C1 Mo2 Si2 Sr1 [P4/mmm] / hybrid DFT (HSE06) / bulk modulus K: 155 GPa